With r²SCAN, we obtain for rutile GeO2 (P42/mnm) (+3.6% [001]/[100] shear strain) a strain-induced change in total energy of 5.952 meV per atom and a stress in shear of 5.683 GPa.

With PET-OMat-S (machine-learned potential), we obtain for Na2PbI4 (Cmmm) (+2.4% biaxial strain in (001), no Poisson relaxation) a strain-induced change in total energy of 2.890 meV per atom and an average in-plane normal stress (+ tensile, − compressive) of 0.441 GPa.

Calculations on delafossite AgInO2 (R-3m) (-1.2% uniaxial strain along [1-100]) with PET-OMat-S (machine-learned potential) yield a strain-induced change in total energy of 0.850 meV per atom and a tension-positive uniaxial stress of -1.468 GPa.

With MACE-MPA-0 (machine-learned potential), we obtain for Co2AlSi (Fm-3m) (+0.8% biaxial strain in the (110) plane) a strain-induced change in total energy of 1.746 meV per atom and an average in-plane normal stress (+ tensile, − compressive) of 3.143 GPa.

With GFN1-xTB (tight binding), we obtain for SnSi5 (P3m1) (+1.5% equibiaxial strain in (0001)) a strain-induced change in total energy of 4.781 meV per atom and an average in-plane normal stress (+ tensile, − compressive) of 2.135 GPa.

With r²SCAN, we obtain for Sc3GaN4 (Pmmm) (+2.4% equibiaxial strain in (010)) a strain-induced change in total energy of 15.13 meV per atom and an average in-plane normal stress (+ tensile, − compressive) of 8.869 GPa.

With rVV10, we obtain for Ge2S3Se (Pm) (+2% biaxial strain in (100), no Poisson relaxation) a strain-induced change in total energy of 8.442 meV per atom and an average in-plane normal stress (+ tensile, − compressive) of 3.030 GPa.

Calculations on CdZn3S4 (Amm2) (+0.8% equibiaxial strain in (001)) with Stillinger-Weber (force field) yield a strain-induced change in total energy of 0.962 meV per atom and an average in-plane normal stress (+ tensile, − compressive) of 0.941 GPa.

Calculations on Ag2PtF6 (R-3) (+1.5% shear strain between [1-100] and [0001]) with r2SCAN+SOC yield a strain-induced change in total energy of 0.102 meV per atom and a stress in shear of 0.154 GPa.

Calculations on Ag2CdSiSeTe3 (Cm) (-1.2% equibiaxial strain in (100)) with PET-OMat-S (machine-learned potential) yield a strain-induced change in total energy of 1.886 meV per atom and an average in-plane normal stress (+ tensile, − compressive) of -0.818 GPa.

With PET-MAD-S 1.6 (machine-learned potential), we obtain for Mg2ZnO3 (I4/mmm) (-1.2% uniaxial strain along [110]) a strain-induced change in total energy of 1.025 meV per atom and a tension-positive uniaxial stress of -2.966 GPa.

Calculations on AlB5P5As (Pm) (+1% uniaxial deformation along [010]) with PET-OMat-S (machine-learned potential) yield a strain-induced change in total energy of 0.854 meV per atom and a tension-positive uniaxial stress of 2.069 GPa.